DFT results

At the harmonic transition-state theory on RPBE//rev-vdW-DF2 level, hydrogenation of the surface acac ligand to Hacac* by N2H4*, leaving NH2NH*, on Ru(0001) (Hacac: acetylacetone (enol), acac: acetylacetonate) (remark: close to its periodic image, so may depend on the cell's size; a lower minimum lies just before the saddle) shows a lg(k_f/s⁻¹) at 200 °C, site-normalised, unit coverages of 10.8, a lg(k_f/s⁻¹) at 300 °C, site-normalised, unit coverages of 11.1 and a lg(k_f/s⁻¹) at 400 °C, site-normalised, unit coverages of 11.2.